First-principles data

Formula, Space group, System, Functional, Remark, Result
wurtzite GaN, P6₃mc, "Au-on-Ga substitution (AuGa), charge 0, spin 1, about Cs symmetry, nucleus: Ga with 4 N at 1.93 to 1.95 Å, 3.32 Å from the atom with the most spin, mean of 2 alike", r²SCAN on HSE06 geometries, the ground state is unsure, net spin on the atom (in its Voronoi cell) -0.001 electrons
bare Ir(111) surface, -, "band of the C-C stretch of CH3 bonded to C (mixed with the bend of CH bonded to two C and Ru; one mode per cell) at the reacting site after the step Ru(EtCp)2 → C14H17Ru* + H* (Ru(EtCp)2 dissociates at a C-H bond of an ethyl's CH3), 1.0 nm² cell", r²SCAN+rVV10, not checked against measurements; the product may have lower forms, "infrared intensity (per cell, field normal to the surface) 0.0 km/mol"
pristine Ru(101̄0), -, "ordered monolayer of the phosphonic acid C12H27O3P (R-PO(OH)2 → RPO3H* + ½ H2, R = dodecyl)", r²SCAN+rVV10 on rev-vdW-DF2 geometries, this kind of calculation missed its lab check, packing density with the lowest energy per molecule (out of 3.49 and 4.36) 4.36 molecules/nm²
clean P/Si(001)-2×1, -, "neutral In atom on Si's site, 2.36 nm² cell", RPBE//r²SCAN+rVV10, r2SCAN+rVV10 missed its lab check, segregation energy from the ninth atomic layer to the second atomic layer (negative if favourable) -1.15 eV; segregation energy from the ninth atomic layer to the third atomic layer (between the dimer rows) (negative if favourable) -0.77 eV; segregation energy from the ninth atomic layer to the fourth atomic layer (between the dimer rows) (negative if favourable) -0.52 eV; segregation energy from the ninth atomic layer to the fourth atomic layer (under a dimer row) (negative if favourable) 0.28 eV; segregation energy from the ninth atomic layer to the sixth atomic layer (negative if favourable) -0.06 eV
cubic Nb, Im3̄m, "interstitial O paired with Ta substituting for Nb, 108-site supercell, 2.24 Å apart, sharing 4 host neighbours, O beside 5 Nb", r2SCAN, not checked against measurements, binding energy (positive if they attract) -0.077 eV
2H-AlN, -, "Hg-on-Al substitution (HgAl), charge +1, spin 1, about Cs symmetry, nucleus: Al with 4 N at 1.87 to 1.92 Å, 1.92 Å from the atom with the most spin", PBEsol on HSE06 geometries, -, quadrupole coupling eQVzz/h of ²⁷Al 5.61 MHz; net spin on the atom (in its Voronoi cell) 0.003 electrons
rock-salt MgO, -, "H–N defect pair (Hᵢ–N_O), charge +1, Cs but nearly C3v symmetry", r2SCAN, -, bond length H-N (at the defect) 1.022 Å; distance H···O (to the nearest acceptor that the defect's H faces) 2.167 Å; net spin moment 1 μB
amorphous Ga-Zn-O with Ga:Zn = 1:5, -, "Zn atom (bonded to 4 O at 1.92 to 2.07 Å), defect-free, quenched sample 6", r²SCAN with semicore states, such values missed their lab check; a learned potential made the glass, quadrupole coupling C_Q of ⁶⁷Zn -17.7 MHz
the gas-phase oxidative addition RhCl3 + Cl2 → RhCl5, -, -, ωB97X-D3(BJ), a ground state's spin is unsure, Hirshfeld charge on the Rh in the first reactant 0.47 e
H-doped anatase TiO₂ (I41/amd) with 1.56% of the O sites substituted (9.1×10²⁰ cm⁻³), -, "periodic array of neutral dopants, at the undoped r2SCAN lattice, no spin-orbit coupling", r2SCAN, not checked against measurements, "dopant scattering potential for electrons (rms matrix element times cell volume, between states 0.66 Å⁻¹ apart and 0.12 eV from the band edge) 10 eV Å³"
N vacancy near the interface of SiO2 on Si3N4 (model 2), -, "0.4 Å into the amorphous SiO2 from interface 2, at a site bonded to 3 Si", HSE06, one site in one model; a metastable level; includes a wider rearrangement of the stack; the defect moves or rebonds away from this site; this method missed its lab check; includes rebonding, vertical level above valence band of amorphous Si3N4 (charge 0 to +1) -0.04 eV; relaxation energy after the vertical transition (charge 0 to +1) 2.94 eV; mass-weighted displacement ΔQ between the charge states (+1/0) 11.5 amu^½ Å
adsorbate-free monoclinic HfO₂(1̄11) surface, -, "ordered monolayer of the phosphonic acid C6H2F5O3P (R-PO(OH)2 → RPO3H* + H*, R = pentafluorophenyl, H* on a surface anion), 3.44 molecules per nm², 3 per cell", r²SCAN+rVV10 on rev-vdW-DF2 geometries, this kind of calculation missed its lab check; such changes were mostly too negative, "change in work function on coating (the step in the vacuum level, with no band bending) -0.01 eV"
amorphous In-Ga-O with In:Ga = 1:2, -, "O atom (of a hydroxyl; neighbours Ga at 2.00 Å (which has 5 O), In at 2.19 Å (5 O), In at 2.40 Å (6 O); H at 0.986 Å; 0.99 Å from the defect) at interstitial H (charge +1; as a hydroxyl; nearest metals Ga at 2.5 Å, In at 2.6 Å, Ga at 2.6 Å, In at 2.7 Å and In at 2.9 Å)", HSE06 on r²SCAN geometries, such values missed their lab check; a learned potential made the glass, quadrupole coupling C_Q of ¹⁷O -4.53 MHz; field-gradient asymmetry η 0.84
(101) face of alpha-cristobalite SiO₂ carrying 4.9 hydroxyls per square nanometre as single silanols, -, "Ge atom (in C10H28GeO2SbSi2; bonded to 2 O and Sb, and to O of the surface) of the adsorbed product of the step O-Ge(OEt)3* + Sb(SiMe3)3 → O-Ge(OEt)2(Sb(SiMe3)2)* + SiMe3(OEt) (earlier: Ge(OEt)4 binds at O-H and loses OEt as EtOH), coverage 0.61 per nm²", r²SCAN ΔSCF on r²SCAN+rVV10 geometries, "not checked against measurements; a 3p hole stands in for the 3d one; the product may have lower forms; less sure, as electrons probably drifted into a level that the hole pulls down", core-level Ge 3d5/2 binding-energy shift (relative to Ge bonded to 4 O in gaseous Ge(OEt)4) -0.13 eV; final-state (screening) part of the Ge 3d5/2 shift (relative to Ge bonded to 4 O in gaseous Ge(OEt)4) -1.15 eV
otherwise uncovered (110) surface of GaSb, -, "reaction SiH3* → SiH2* + H* (decomposition of an adsorbed fragment; the group's H moves to a surface Ga atom that is two bonds from its site, and its Si atom bonds to a surface Sb atom that is bonded to its site) at two bonded surface atoms (Ga-SiH3 and Sb-H), 1.58 nm² cell", rev-vdW-DF2//r²SCAN+rVV10, r2SCAN+rVV10 missed its lab check on barriers, activation barrier 1.30 eV; reverse barrier 0.54 eV
amorphous In-Ga-O with In:Ga = 1:1, -, "Ga atom (bonded to 5 O; 3.83 Å from the defect) at an O vacancy (charge 0; the missing O was bonded to 2 In and 2 Ga; nearest metals In at 2.0 Å, Ga at 2.0 Å, Ga at 2.4 Å, In at 2.9 Å and In at 3.4 Å)", r2SCAN, such values missed their lab check; a learned potential made the glass, quadrupole coupling C_Q of ⁷¹Ga 10.7 MHz; field-gradient asymmetry η 0.39
substitutional tungsten (W_Zn) with additional hydrogen near the a-HfO₂/a-InGaZn₄O₇ heterointerface, -, 0.3 Å into the amorphous HfO2 from interface 1, HSE06, one site in one model; one charge is only metastable; the glass itself may hold the carrier; the passivant doesn't stay bonded at the defect; includes a wider rearrangement of the stack; its depth differs with its charge; this method missed its lab check, transition level above valence band of amorphous InGaZn4O7 (+4/+1) 3.40 eV
amorphous In-Ga-Zn oxide (In:Ga:Zn = 1:3:6), -, "O atom (bonded to 1 Ga and 3 Zn at 1.88 to 2.09 Å), defect-free, quenched sample 5", r²SCAN with semicore states, such values missed their lab check; a learned potential made the glass, quadrupole coupling C_Q of ¹⁷O 2.85 MHz
β-Si3N4(0001) with 6.0 NH2 and 6.0 NH per nm², -, "reaction N-SiH2(SiH3)* + NH3 → N-SiH2(NH2)* + SiH4 (co-reactant's ligand exchange; following N-H* + Si3H8 → N-SiH2(SiH3)* + SiH4; the grafted Si is bonded to one NH of the surface), 1.50 nm² cell", HSE06-D3(BJ)//r²SCAN+rVV10 with a CCSD(T) cluster correction, not checked against measurements, "adsorption energy before reaction (negative if bound) -0.33 eV; reaction energy (from the separated reactants to the separated products) -0.59 eV; reaction energy (from the separated reactants to the adsorbed products, before desorption) -0.82 eV; desorption energy of the gaseous product 0.23 eV"
free-standing (101) slab of polar orthorhombic (Pca21) ZrO₂ with 8 cation layers, -, "polar axis c, with 2 × (O replaced by 2 F) on each face per 37 Å² cell", r²SCAN+rVV10, not checked against measurements; the bare film is only metastable; it may have no barrier to the lower form; only metastable, "change in ionisation energy from the bare film (from the bulk band edge, mean of both faces) 2.23 eV"
bond-breaking step Al(C₂H₅)Cl* → AlCl* + C₂H₅* on the Al/Cu-terminated (101) slab of θ-CuAl₂, -, -, harmonic transition-state theory on optB88-vdW//rev-vdW-DF2, the same calculation in rev-vdW-DF2 missed its lab check on barriers, "log10 of the forward rate constant in s⁻¹ (200 °C) 4.0; log10 of the forward rate constant in s⁻¹ (300 °C) 5.5; log10 of the forward rate constant in s⁻¹ (400 °C) 6.5; log10 of the backward rate constant in s⁻¹ (300 °C, per site at unit coverages) 6.6"
amorphous In-Zn-O with In:Zn = 5:1, -, "O atom (bonded to 3 In and 1 Zn; 3.36 Å from the defect) at interstitial H (charge +1; as a hydroxyl; nearest metals In at 2.5 Å, In at 2.6 Å, In at 2.7 Å, In at 2.8 Å and Zn at 2.9 Å)", r2SCAN, "not checked against measurements; a learned potential made the glass; without the cell's charged background, about 0.2 eV higher per unit of positive charge; with the core hole its sign may differ", initial-state O 1s binding-energy shift (relative to its element's mean in the defect-free film) -0.27 eV; initial-state O 1s binding-energy shift (relative to the same atom without the defect) -0.09 eV
zinc-blende InP, F-43m, "Ag on In's site, charge -2, atom: In with 4 P at 2.52 to 2.58 Å, 4.1 Å from the defect", HSE06 ΔSCF on r²SCAN geometries, "such values missed their lab check, which had only other elements; one k-point can split like atoms by about 0.3 eV", core-level In 3d binding-energy shift (relative to the perfect crystal) -0.61 eV
cubic AlRh, Pm3̄m, W-on-Al substitution (WAl), r2SCAN, -, Bader charge of W 0.98 e; magnetic moment of W 0 μB; relaxation volume 6.7 Å³; shortest W-Rh distance 2.59 Å; shortest W-Al distance 3.00 Å